formula & system & theory & remark & core-level N 1s binding energy (from the vacuum level of the adsorbate-free surface, calibrated to one measured line) [eV] & core-level N 1s binding-energy shift (relative to the substrate's own line) [eV] & initial-state part of the N 1s shift (relative to the substrate's own line) [eV] & final-state (screening) part of the N 1s shift (relative to the substrate's own line) [eV] \\
\hline
β-Si3N4 (10-10) surface without adsorbates & surface N atom (bonded to 4 Si; 1.9 Å below the adsorbate-free surface's top heavy atom; one of 3 alike) beside intact adsorbed EtOH, surface coverage 0.76 nm⁻² & r2SCAN ΔSCF on r2SCAN+rVV10 geometries & its lab check passed, but had no case like this; a bond of the surface opens & 404.13 & 0.61 & 1.05 & -0.44 \\